Task: estimate the DFT-HSE06 result for SnPtMg (#216).
Answer: density of electronic states g(E) within roughly 0.2 eV on either side of the Fermi level 0.365 states/eV per atom and Fermi-surface average of v_F 11.37 10⁵ m/s

Task: estimate the HISS+SOC result for GaHg₂CuTe₂SeS (#1).
Answer: electron band mass 0.09 mₑ

Task: estimate the DFT-PBEsol result for Mg₄Ca₂Te₃S₃ (#12).
Answer: ρ_calc 3.853 g/cm^3, mean distance to the closest neighbouring atom 2.704 Å, cell length a 20.76 Å, b lattice parameter 4.008 Å, length of lattice vector c 7.186 Å and lattice angle β of the conventional cell 108.9 °

Task: estimate the DFT-r2SCAN result for B₃PAsSb (#8) (+1.6% [100] uniaxial strain).
Answer: maximum distance from Sb to its first-shell neighbors 2.303 Å and average strain perpendicular to the loading direction -0.163 %